First-principles data

## chalcostibite copper antimony disulfide(100) surface, t_film = 9.2 Å
GGA-PBE results
mean NN distance: 2.356 angstrom
geometric slab thickness excluding atomic radii: 7.825 angstrom
shortest nearest-neighbor distance: 2.218 angstrom

## InGaAlN3(11-20) surface in #156, t_film = 8.2 Å
GGA-PBE results
mean NN distance: 1.924 angstrom
geometric slab thickness excluding atomic radii: 7.240 angstrom
shortest nearest-neighbor distance: 1.799 angstrom

## FeB-type HfSi in Pnma, (100) surface, 10.2 Å film
GGA-PBEsol results
mean NN distance: 2.538 angstrom
geometric slab thickness excluding atomic radii: 8.608 angstrom
shortest nearest-neighbor distance: 2.419 angstrom

## zinc-blende aluminium phosphide(110) surface in #216, t_film = 9.7 Å
GGA-PBEsol results
mean NN distance: 2.342 angstrom
geometric slab thickness excluding atomic radii: 8.099 angstrom
shortest nearest-neighbor distance: 2.320 angstrom

## tungsten disulphide in #194, 2D slab, 2 layers thick
PBE+D3(BJ) results
mean NN distance: 2.409 angstrom
thickness excluding van der Waals radii: 9.242 angstrom
average spacing between neighboring layers: 6.087 angstrom

## In2AsSb(11-20) surface in #156, t_film = 4.5 Å
GGA-PBE results
mean NN distance: 2.677 angstrom
geometric slab thickness excluding atomic radii: 3.123 angstrom
shortest nearest-neighbor distance: 2.627 angstrom

## FeCoB2(100) surface in #31, t_film = 6.0 Å
GGA-PBEsol results
mean NN distance: 1.917 angstrom
geometric slab thickness excluding atomic radii: 4.406 angstrom
shortest nearest-neighbor distance: 1.776 angstrom

## VGe2Sb(11-20) surface in #160, t_film = 3.6 Å
GGA-PBEsol results
mean NN distance: 2.410 angstrom
geometric slab thickness excluding atomic radii: 2.872 angstrom
shortest nearest-neighbor distance: 2.320 angstrom

## lead(II) selenide in #63, 2D slab, 2 layers thick
rev-vdW-DF2 results
mean NN distance: 2.827 angstrom
thickness excluding van der Waals radii: 8.852 angstrom
average spacing between neighboring layers: 6.008 angstrom

## GaAlP2 in R3m, (11-20) surface, 11.6 Å film
GGA-PBEsol results
mean NN distance: 2.340 angstrom
geometric slab thickness excluding atomic radii: 10.08 angstrom
shortest nearest-neighbor distance: 2.316 angstrom

## CoNiB2 in Pmn21, (100) surface, 5.9 Å film
GGA-PBEsol results
mean NN distance: 1.910 angstrom
geometric slab thickness excluding atomic radii: 4.399 angstrom
shortest nearest-neighbor distance: 1.770 angstrom

## NaNbO3 in R3c, (11-20) surface, 8.2 Å film
GGA-PBEsol results
mean NN distance: 1.948 angstrom
geometric slab thickness excluding atomic radii: 8.711 angstrom
shortest nearest-neighbor distance: 1.755 angstrom

## Si2CN4 in Aea2, (100) surface, 8.3 Å film
GGA-PBEsol results
mean NN distance: 1.481 angstrom
geometric slab thickness excluding atomic radii: 6.804 angstrom
shortest nearest-neighbor distance: 1.199 angstrom

## TiHfCN(11-20) surface in #160, t_film = 7.9 Å
GGA-PBE results
mean NN distance: 2.104 angstrom
geometric slab thickness excluding atomic radii: 6.324 angstrom
shortest nearest-neighbor distance: 2.011 angstrom

## NiTe, (10-10) film, about 14 Å thick, with Se for the outermost Te
GGA-PBEsol results
mean NN distance: 2.553 angstrom
thickness excluding van der Waals radii: 11.94 angstrom
distance from a substituted site to the nearest host atom in the film: 2.537 angstrom

## CdZnSe2(11-20) surface in #156, t_film = 6.2 Å
GGA-PBEsol results
mean NN distance: 2.449 angstrom
geometric slab thickness excluding atomic radii: 4.624 angstrom
shortest nearest-neighbor distance: 2.372 angstrom

## NiSi in Pmmn, (010) surface, 16.4 Å film
r²SCAN results
mean NN distance: 2.313 angstrom
geometric slab thickness excluding atomic radii: 14.66 angstrom
shortest nearest-neighbor distance: 2.253 angstrom

## AlBN2, (11-20) surface slab, around 7 Å in thickness, indices relative to the ordered structure's axes, outermost Al exchanged for In
GGA-PBEsol results
mean NN distance: 1.615 angstrom
thickness excluding van der Waals radii: 6.469 angstrom
distance from a substituted site to the nearest host atom in the film: 2.082 angstrom

## MgZnSe2(11-20) surface in #156, t_film = 8.2 Å
GGA-PBEsol results
mean NN distance: 2.434 angstrom
geometric slab thickness excluding atomic radii: 6.696 angstrom
shortest nearest-neighbor distance: 2.366 angstrom

## Ti2CoNiSi2(100) surface in #31, t_film = 3.7 Å
GGA-PBE results
mean NN distance: 2.328 angstrom
geometric slab thickness excluding atomic radii: 2.357 angstrom
shortest nearest-neighbor distance: 2.248 angstrom

## fcc nickel(111) surface, t_film = 5.9 Å
LDA results
mean NN distance: 2.399 angstrom
geometric slab thickness excluding atomic radii: 3.901 angstrom
shortest nearest-neighbor distance: 2.399 angstrom

## β-GaSe in P63/mmc, sheet, 3 layers
PBE+D3(BJ) results
mean NN distance: 2.468 angstrom
thickness excluding van der Waals radii: 20.80 angstrom
average spacing between neighboring layers: 7.986 angstrom

## MoSSe in #8, 2D slab, 3 layers thick
PBE+D3(BJ) results
mean NN distance: 2.440 angstrom
thickness excluding van der Waals radii: 15.83 angstrom
average spacing between neighboring layers: 6.226 angstrom

## hcp copper(0001) surface, t_film = 8.3 Å
GGA-PBEsol results
remark: doubtful
mean NN distance: 2.509 angstrom

## NbCo2Al(110) surface in #123, t_film = 3.9 Å
r²SCAN results
mean NN distance: 2.461 angstrom
geometric slab thickness excluding atomic radii: 2.356 angstrom
shortest nearest-neighbor distance: 2.446 angstrom

## digold trioxide(010) surface in #43, t_film = 6.4 Å
r²SCAN results
mean NN distance: 1.970 angstrom
geometric slab thickness excluding atomic radii: 5.211 angstrom
shortest nearest-neighbor distance: 1.945 angstrom

## CsCd4As3 in R-3m, (11-20) surface, 9.0 Å film
r²SCAN results
mean NN distance: 2.781 angstrom
geometric slab thickness excluding atomic radii: 7.678 angstrom
shortest nearest-neighbor distance: 2.579 angstrom

## zinc selenate(001) surface in #13, t_film = 4.8 Å
GGA-PBE results
remark: doubtful: the cells may differ in a second way, such as a distortion that only some of them made, so their differences needn't come from the stated change
mean NN distance: 1.725 angstrom
geometric slab thickness excluding atomic radii: 4.256 angstrom
shortest nearest-neighbor distance: 1.670 angstrom

## beta-germanium(IV) nitride(0001) surface, t_film = 4.7 Å
GGA-PBE results
mean NN distance: 1.816 angstrom
geometric slab thickness excluding atomic radii: 3.855 angstrom
shortest nearest-neighbor distance: 1.762 angstrom

## MgZn4S5, (11-20) surface slab, around 8 Å in thickness, indices relative to the ordered structure's axes, outermost S exchanged for Se
GGA-PBE results
mean NN distance: 2.354 angstrom
thickness excluding van der Waals radii: 6.758 angstrom
distance from a substituted site to the nearest host atom in the film: 2.387 angstrom

## Ti2HfCN2(10-10) surface in #164, t_film = 5.3 Å
LDA results
mean NN distance: 1.948 angstrom
geometric slab thickness excluding atomic radii: 4.073 angstrom
shortest nearest-neighbor distance: 1.921 angstrom

## MgHgZn3S5(11-20) surface in #160, t_film = 3.9 Å
GGA-PBEsol results
mean NN distance: 2.267 angstrom
geometric slab thickness excluding atomic radii: 2.568 angstrom
shortest nearest-neighbor distance: 2.215 angstrom